Simulation summary

[G0W0@r2SCAN (with r2SCAN's spin-orbit coupling added)] HgGa4As4Se [R3m]: smallest direct bandgap in single-shot GW (G₀W₀) with spin–orbit effects = 0.78 eV, calculated energy difference between the lowest direct and fundamental quasiparticle gaps (G₀W₀ including spin–orbit coupling) = 0.00 eV
[G0W0@r2SCAN (with r2SCAN's spin-orbit coupling added)] spinel Sn₃N₄: smallest direct bandgap in single-shot GW (G₀W₀) with spin–orbit effects = 1.58 eV, calculated energy difference between the lowest direct and fundamental quasiparticle gaps (G₀W₀ including spin–orbit coupling) = 0.00 eV
[G0W0@r2SCAN (with r2SCAN's spin-orbit coupling added)] La₂Zn₂O₅ [Pnma]: smallest direct bandgap in single-shot GW (G₀W₀) with spin–orbit effects = 3.83 eV, calculated energy difference between the lowest direct and fundamental quasiparticle gaps (G₀W₀ including spin–orbit coupling) = 0.00 eV
[G0W0@r2SCAN (with r2SCAN's spin-orbit coupling added)] SrIn₂P₂ [P6₃/mmc]: smallest direct bandgap in single-shot GW (G₀W₀) with spin–orbit effects = 1.12 eV, calculated energy difference between the lowest direct and fundamental quasiparticle gaps (G₀W₀ including spin–orbit coupling) = 0.00 eV
[G0W0@r2SCAN (with r2SCAN's spin-orbit coupling added)] RuSi₄P₄ [P1]: smallest direct bandgap in single-shot GW (G₀W₀) with spin–orbit effects = 2.38 eV, calculated energy difference between the lowest direct and fundamental quasiparticle gaps (G₀W₀ including spin–orbit coupling) = 0.44 eV
[G0W0@r2SCAN (with r2SCAN's spin-orbit coupling added)] hexagonal perovskite Ba₅Ta₄O₁₅: smallest direct bandgap in single-shot GW (G₀W₀) with spin–orbit effects = 5.08 eV, calculated energy difference between the lowest direct and fundamental quasiparticle gaps (G₀W₀ including spin–orbit coupling) = 0.02 eV
[G0W0@r2SCAN (with r2SCAN's spin-orbit coupling added)] Sr₂Bi₂O₅ [P2₁/m]: smallest direct bandgap in single-shot GW (G₀W₀) with spin–orbit effects = 3.99 eV, calculated energy difference between the lowest direct and fundamental quasiparticle gaps (G₀W₀ including spin–orbit coupling) = 0.06 eV